HfO4Zr [Pc, monoclinic], (Ti_Hf–C_O) defect complex, polar orthorhombic phase, Hf and Zr in alternate (001) planes, charge -2, at a 4-fold site of O, C1 symmetry, local vibrational mode: the only one, mainly a stretch of Ti-C; r2SCAN meta-GGA (remark: its lab check passed, but had no case like this); isotope shift of the harmonic wavenumber (¹³C in place of ¹²C at the defect's C): -26.8 cm-1; isotope shift of the harmonic wavenumber (⁴⁶Ti in place of ⁴⁸Ti at a Ti 1.88 Å from the defect's C): 1.3 cm-1